{"formula": "VGeSb(100) surface", "sg": "#129", "case": "9.0 Å thick film", "xc": "LDA", "remark": "doubtful: it includes the strain energy of another functional's geometry", "γ_surf [J/m²]": 1.60}
{"formula": "NaAgN2O4(010) surface", "sg": "#43", "case": "8.3 Å thick film", "xc": "PBEsol", "electron affinity (EA) [eV]": 4.14}
{"formula": "Zr6Ti10PN15", "sg": "C222", "xc": "vdW-DF2", "D(E) averaged from about 0.4 eV below to about 0.4 eV above EF [states/eV per atom]": 0.449}
{"formula": "Ba2Sn3PbTe6", "sg": "#8", "xc": "PBEsol", "me* [m_e]": 0.17}
{"formula": "CaAu2Al", "sg": "#194", "xc": "HSE06", "remark": "doubtful: it includes the strain energy of another functional's geometry", "formation energy [eV/atom]": -0.65}
{"formula": "PdAgZnIn", "sg": "F-43m", "case": "Ni substituting for Zn, 1 in 8", "xc": "r2SCAN", "D(E) averaged from about 0.4 eV below to about 0.4 eV above EF [states/eV per atom]": 0.298}
{"formula": "Sr2AuSb", "sg": "#123", "case": "v_Sr (q = 0), 32-atom simulation cell, with respect to the elemental phases", "xc": "AM05", "remark": "doubtful: it includes the strain energy of another functional's geometry", "formation enthalpy [eV]": 2.92}
{"formula": "A15 Ti3Pt", "case": "Zn_Pt, 1 out of 8", "xc": "rVV10", "D(E) averaged from about 0.4 eV below to about 0.4 eV above EF [states/eV per atom]": 1.248}